## Mg2Ga5 (I4/mmm), r2SCAN-optimized geometry
HSE06 + Boltzmann transport with a constant mean free path results
remark: not checked against measurements
transverse orbital magnetoresistance Δρ/ρ (averaged over three axes, with field times mean free path at 100 T nm): 3.2 %
transverse orbital magnetoresistance Δρ/ρ (averaged over three axes, with field times mean free path at 1000 T nm): 66 %
longitudinal orbital magnetoresistance Δρ/ρ (averaged over three axes, with field times mean free path at 100 T nm): 1.3 %
longitudinal orbital magnetoresistance Δρ/ρ (averaged over three axes, with field times mean free path at 1000 T nm): 22 %

## bare (010) surface of α-MoO3, ligand transfer O* + BBr3 → O-BBr2* + Br*, which hands Br to a top Mo atom (originally bonded to 6 O), 1.29 nm² slab cell
rev-vdW-DF2//r2SCAN+rVV10 results
remark: not checked against measurements; its electronic state is in doubt; the slab may be too thin
adsorption energy before reaction (negative if bound): -0.30 eV

## elementary step AlBr2* + * → AlBr* + Br* on Al3Ta(110) with Al termination
harmonic transition-state theory on optB88-vdW//rev-vdW-DF2 results
remark: the same calculation in rev-vdW-DF2 missed its lab check on barriers; the surface itself rearranges
log10 of the backward rate constant in s⁻¹ (300 °C, per site at unit coverages): 11.0

## isolated neutral V–As atom pair, lowest electronic state found, head-on collision, vs. center-of-mass energy
scalar-relativistic r2SCAN results
remark: not checked against measurements; r2SCAN's free V atom has a configuration that isn't the lowest in CCSD(T)
distance of closest approach (at 1 eV): 1.731 Å
distance of closest approach (at 3 eV): 1.654 Å
distance of closest approach (at 10 eV): 1.490 Å
distance of closest approach (at 30 eV): 1.269 Å
distance of closest approach (at 100 eV): 1.013 Å

## [WO(C2O4)(OH)2(H2O)] = [WO2(C2O4)(OH)(H2O)]⁻ + H⁺ in aqueous solution, ligand, in any protonation state: oxalate
DLPNO-CCSD(T)/CBS//B3LYP-D4 plus ωB97M-V/SMD solvation with no outer waters and a literature proton hydration energy results
remark: the same calculation in ωB97M-V/SMD missed its lab check; the method's mean absolute error on like measurements is 4.4 log units
pKa at 25 °C: -5.9

## perovskite BaTiO3 with 2 Hf for Ti in 8 formula units, one quasi-random cell, stress-free, space group Cm, pseudocubic axes a ≤ b ≤ c, single domain at 0 K and fixed strain
DFT (PBEsol) results
remark: the same calculation in r2SCAN+rVV10 missed its lab check; the cell is polar, so this may be a frozen ferroelectric's response
permittivity between fields of ±1 MV/cm (along b): 52.7
polarization induced by 1 MV/cm (along b, in the stiffer sense): 3.97 μC/cm²
energy density stored at 1 MV/cm (along b, in the stiffer sense): 1.93 J/cm³
polarization induced by 1 MV/cm (along b, in the softer sense): 5.19 μC/cm²
energy density stored at 1 MV/cm (along b, in the softer sense): 2.77 J/cm³

## amorphous oxide of Ga and Zn in the atomic ratio 1:5, Zn atom (bonded to 4 O at 1.91 to 2.02 Å) (the highest in coupling of 3 such), defect-free quenched configuration #1
LAK on r2SCAN geometries results
remark: such values missed their lab check; a learned potential made the glass
quadrupole coupling C_Q of ⁶⁷Zn: 24.2 MHz

## the reaction Al(N(CH3)2)(CH3)* → Al(N(CH3)2)* + CH3* on Mo(111)
harmonic transition-state theory on r2SCAN+rVV10//rev-vdW-DF2 results
remark: the same calculation in rev-vdW-DF2 missed its lab check on barriers
log10 of the forward rate constant in s⁻¹ (200 °C): 8.8
log10 of the forward rate constant in s⁻¹ (300 °C): 9.7
log10 of the forward rate constant in s⁻¹ (400 °C): 10.4
log10 of the backward rate constant in s⁻¹ (300 °C, per site at unit coverages): 8.6

## CaF2 (Fm-3m), fluorite-type structure, in shear on (111) along [11-2], other stresses relaxed
r2SCAN meta-GGA results
remark: this method missed its lab check; in r2SCAN an instability sets in before the peak
ideal shear strength (first peak of the true stress): 10.1 GPa
ratio of the ideal strength to the shear modulus: 0.203

## three-step thermal ALD of Ru on the Ru(0001) surface with sequential [RuCl2(CO)3]2, CH3CH2I and H2 exposures, doses: 10 Pa for 2 s then 100 Pa for 10 s then 100 Pa for 10 s, with 5 s purges
a mean-field microkinetic model on optB88-vdW//rev-vdW-DF2 (worse than guessing on published processes) results
remark: this model missed its lab check; the model has no sink for the precursor's carbon, so any that stays limits growth; self-limited growth
net Ru growth per cycle (200 °C): 0.98 atoms/nm²
net Ru growth per cycle (300 °C): 1.7 atoms/nm²

## restructured a-SiO2 with F after adsorption of 2.8 HF molecules per nm², removal of one surface atom as H2O(g), 1.45 nm² slab cell
RPBE//r2SCAN+rVV10 results
remark: not checked against measurements; a rebuilt layer, which a real surface needn't reach; an upper bound; one patch of a glass that a learned potential made
removal energy (at the easiest site found, with any ligands taken from the surface): 0.19 eV

## α-Al2O3 (R-3c), Va_O-Va_O associate, charge +2, atom: Al with 5 O at 1.82 to 1.94 Å, 2.1 Å from the defect
HSE06 ΔSCF on r2SCAN geometries results
remark: such values missed their lab check, which had only other elements
core-level Al 2p binding-energy shift (relative to the perfect crystal): 0.79 eV

## AlN(0001), with three F for every four top Al atoms, reaction AlCl* + F* + SiCl4(g) → AlCl2* + SiFCl3(g) at a top Al atom (originally bonded to 3 N and 3 F), 1.33 nm² slab cell
ωB97M-V//r2SCAN+rVV10 results
remark: not checked against measurements; the polar slab has an unscreened field
reaction energy of the ligand's uptake: -0.58 eV

## NbSi2 (P6222), Ge_Si
DFT (PBEsol) results
remark: not checked against measurements
formation energy relative to that of Ge's most stable site (extreme Nb-rich limit, where a native defect costs no energy): 0.00 eV
formation energy relative to that of Ge's most stable site (extreme Si-rich limit, where a native defect costs no energy): 0.01 eV
formation energy relative to that of Ge's most stable site (chemical potentials midway between their two extremes): 0.00 eV

## interstitial H near the interface of SiO2 on Si(001) under 1.5% biaxial tension, on the a-SiO2 side, 5.5 Å from interface 1, bonds: 1 O at charge +1, 1 Si at charge -1
HISS results
remark: one site in one model; the same calculation in HSE06 missed its lab check
transition level above valence band of Si (+1/-1): 0.96 eV

## gas-phase ion-pair formation e⁻ + CrO2HEt → CrO2Et⁺ + H⁻ + e⁻
ωB97M-V//ωB97X-D3(BJ) results
remark: not checked against measurements
thermochemical threshold energy at 0 K: 10.45 eV